r2SCAN+rVV10 run on adsorbate-free Si(111) (2×2) surface with adatoms and rest atoms, surface Si atom (bonded to 3 Si, and to C of the adsorbate; 1.0 Å below the adsorbate-free surface's top heavy atom) beside intact adsorbed aniline, coverage 0.65 × 10¹⁴ cm⁻² (remark: the real surface's full reconstruction is left out) finished: shortest Si–Si bond = 2.34 Å, longest Si–Si bond length = 2.36 Å, length of the Si-C bond to the adsorbed species = 2.01 Å